Calculated properties

Compound & Symmetry & Functional & Cell volume per atom [Å³/atom] \\
\hline
HfZr$_5$C$_5$ & No. 12 & r²SCAN & 14.2 \\
Nb$_6$SnSb & No. 200 & r²SCAN & 18.5 \\